With r2SCAN+rVV10, we obtain for Bi2AuTe5 (R-3m) a density of 8.50 g/cm³, an energy above competing phases of 80 meV/atom, a cohesive energy of 2.79 eV/atom and a states at Fermi level of 0.55 per eV per atom. Calculations on neutral V_{Cu} in CsThCuPo3 (Cmcm) with r2SCAN+rVV10 yield a change of the net moment by a vacancy of 0.00 μB. With HSE06 with spin-orbit coupling, we obtain for GaAl3Sb2As2 (C2) an excess of the least direct gap over the band gap by HSE06 with spin-orbit coupling of 0.06 eV and a narrowing of HSE06's band gap by spin-orbit coupling of 0.15 eV. Calculations on C_{i} in Pd15As2 (R-3) with r2SCAN yield a binding energy of one added C atom of -0.77 eV, a volume that one added C atom takes up of 7.2 Å³ and a change of the cell's net moment with one C atom added of 0.00 μB.